single TiOF2 sheet adopting the NbOI2 crystal structure, after relaxation of an initially polar structure by DFT-PBEsol (remark: the same calculation in r2SCAN+rVV10 missed its lab check; the polar form is unstable; another form is lower than the polar one) -> chain-axis polar displacement of the metal ions 0.186 Å